{"formula": "MnNi7", "sg": "Fm-3m", "xc": "HSE06 hybrid DFT", "remark": "without LO-TO splitting", "highest zone-center phonon frequency [cm-1]": 313}
{"formula": "NbS4Te2W2", "sg": "Cm", "case": "at 4.5 GPa", "xc": "rVV10", "theoretical band gap [eV]": 0.0}
{"formula": "MgZn4Se3Te2", "sg": "R3m", "case": "-1% biaxial strain in the (0001) plane", "xc": "RS-DDH+SOC", "theoretical band gap [eV]": 1.3}
{"formula": "FrI3Rb2", "sg": "P-3m1", "xc": "r2SCAN meta-GGA", "lattice constant a [Å]": 5.342, "lattice constant c [Å]": 13.20, "density [g/cm³]": 3.943, "mean distance to the nearest neighbour [Å]": 3.755, "mean distance from I to its 6 nearest neighbours [Å]": 3.791}